DFT results

Formula, Space group, Functional, Largest atomic moment [μB], Magnetisation [T], Lead of parallel spins over the best other order [meV per magnetic atom]
Li4CrF6, Cmmm, r²SCAN+U, 2.85, 0.00, -308.2